Calculated properties

At the r2SCAN+rVV10 level, SrZrO3 (strontium zirconium oxide) (Cmcm, No. 63) shows a particle elongation (Gibbs–Wulff construction) of 1.03, an equilibrium morphology flatness of 1.05, a dominant facet family's share of the equilibrium crystal shape (ECS) area of 21 %, an average surface energy of the equilibrium crystal shape of 1.51 J/m², a 5 nm particle formation energy of -3.479 eV atom⁻¹ and a sphericity of the equilibrium crystal shape of 0.93.